Computed values

Formula, Case, Functional, Remark, Axial hyperfine parameter b of copper-63 (A∥ = a_iso + 2b) [MHz]
beta-SiC, "Cu replacing Si (Cu_Si), 3C polytype, charge -1, spin 1, about C3v symmetry, nucleus: Cu with 4 C at 1.99 to 2.02 Å, part of the defect and with the most spin", PBEsol on HSE06 geometries, "transition-metal guests' couplings missed their lab check; the orbital term is left out, and may be large", -41.0